Formula  Symmetry  Case  expt.  Functional  Calculated energy band gap [eV]
zinc-blende CdSe  F-43m  -  band gap = 1.7 eV (zincblende, 300 K)  r2SCAN+D3(BJ)  1.06
MgCdHg2Br8  -  sheet  -  HSE06@PBE  3.21